- hexagonal GaIn2La6 in P-62m, #189: r²SCAN μ_0M_s 0.12 T, DOS spin polarization at EF 81 %